Computed values

## monoclinic Ba₅Nb₂O₁₁ [C2/c, monoclinic]
DD-RSH-CAM with spin-orbit coupling results
calculated lowest direct band-to-band transition energy minus band gap in DD-RSH-CAM: 0.00 eV

## hexagonal Be₃BN₃ [P6₃/mmc, hexagonal]
DD-RSH-CAM results
calculated lowest direct band-to-band transition energy minus band gap in DD-RSH-CAM: 1.03 eV

## hexagonal Nb₃ScO₆ [P6₃22, hexagonal]
DD-RSH-CAM with spin-orbit coupling results
calculated lowest direct band-to-band transition energy minus band gap in DD-RSH-CAM: 0.00 eV

## ZnBeO2 [Pmc21]
DD-RSH-CAM with spin-orbit coupling results
calculated lowest direct band-to-band transition energy minus band gap in DD-RSH-CAM: 0.00 eV

## orthorhombic Tl₂Li₂GeS₄ [C222, orthorhombic]
DD-RSH-CAM with spin-orbit coupling results
calculated lowest direct band-to-band transition energy minus band gap in DD-RSH-CAM: 0.11 eV

## rhombohedral SnSr₃Se₃S [R3m, rhombohedral]
DD-RSH-CAM with spin-orbit coupling results
calculated lowest direct band-to-band transition energy minus band gap in DD-RSH-CAM: 0.00 eV

## Tm2(CN2)3 [R-3c]
DD-RSH-CAM results
remark: 4f levels left out
calculated lowest direct band-to-band transition energy minus band gap in DD-RSH-CAM: 0.10 eV

## cubic BeZn₃Se₄ [P-43m, cubic]
DD-RSH-CAM with spin-orbit coupling results
calculated lowest direct band-to-band transition energy minus band gap in DD-RSH-CAM: 0.00 eV

## chalcopyrite lithium gallium telluride
DD-RSH-CAM with spin-orbit coupling results
calculated lowest direct band-to-band transition energy minus band gap in DD-RSH-CAM: 0.11 eV

## monoclinic Ag₂CsI₃ [P2₁, monoclinic]
DD-RSH-CAM with spin-orbit coupling results
calculated lowest direct band-to-band transition energy minus band gap in DD-RSH-CAM: 0.00 eV

## tetragonal Ir₂OsTi₂Ge₂ [I-42d, tetragonal]
DD-RSH-CAM with spin-orbit coupling results
calculated lowest direct band-to-band transition energy minus band gap in DD-RSH-CAM: 0.00 eV

## Ga4As2O9 [P2/m]
DD-RSH-CAM with spin-orbit coupling results
calculated lowest direct band-to-band transition energy minus band gap in DD-RSH-CAM: 0.00 eV